Calculated properties

DFT (r2SCAN) run on alpha-Al2O3, pair made of the H interstitial and a La dopant on an Al site, in the q = +1 charge state (remark: such values missed their lab check, which had only other elements) finished: mean initial-state Al 2p binding energy shift of 2 atoms at 2.1 Å from the defect centre, relative to the pristine crystal = 0.48 eV, Al 2p initial-state CLS (binding-energy scale, perfect-crystal reference) of one atom at a distance of 2.8 Å from the defect centre = 0.57 eV, Al 2p initial-state CLS (binding-energy scale, perfect-crystal reference) of one atom at a distance of 4.0 Å from the defect centre = 0.35 eV
DFT (r2SCAN) run on wurtzite AlN, pair made of a vacant N site and a Zr dopant on an Al site, in the q = -2 charge state (remark: such values missed their lab check, which had only other elements) finished: Al 2p initial-state CLS (binding-energy scale, perfect-crystal reference) of one atom at a distance of 2.1 Å from the defect centre = -1.41 eV, mean initial-state Al 2p binding energy shift of 2 atoms at 2.2 Å from the defect centre, relative to the pristine crystal = -1.46 eV, Al 2p initial-state CLS (binding-energy scale, perfect-crystal reference) of one atom at a distance of 2.8 Å from the defect centre = -1.09 eV, Al 2p binding energy shift from the defect-free crystal in the initial-state approximation, for one atom 3.3 Å from the defect centre (lower value of 2 site types at this distance) = -0.97 eV, initial-state ΔEB(Al 2p) w.r.t. perfect crystal (avg. of 2 atoms at r = 3.3 Å from defect center, higher-valued of 2 site types at this r) = -0.86 eV